Simulation summary

Formula	Symmetry	System	Method	Remark	Result
Mg2InSbN4	#31	promethium at the indium position, in equilibrium with the competing phases the host would decompose into	r²SCAN with HSE06 band edges	-	E_form at the VBM (q = +1) 0.18 eV; E_form at the VBM (q = 0) 0.35 eV
olivine-type Ca2GeO4	-	germanium-on-calcium antisite defect, 4a site, fractional coordinates 0, 0, 0, growth limit where the defect forms most readily	r²SCAN with HSE06 band edges	further charges may be stable	E_form at the VBM (q = +2) -4.66 eV; E_form at the VBM (q = +1) -1.09 eV; E_form at the VBM (q = 0) 1.67 eV
CsTmZnSe3	Cmcm	Tm on Cs's site, in the growth that favours it most	r²SCAN+rVV10 with HSE06 band edges	further charges may be stable	E_form at the VBM (q = +2) -0.41 eV; E_form at the VBM (q = +1) 1.81 eV; E_form at the VBM (q = 0) 4.25 eV; E_form at the VBM (q = -1) 6.16 eV; E_form at the VBM (q = -2) 8.87 eV
BeSnP2	I-42d	interstitial P, in the growth that favours it most	r²SCAN with HSE06 band edges	-	E_form at the VBM (q = +2) 2.74 eV; E_form at the VBM (q = +1) 2.23 eV; E_form at the VBM (q = 0) 3.64 eV; E_form at the VBM (q = -1) 4.63 eV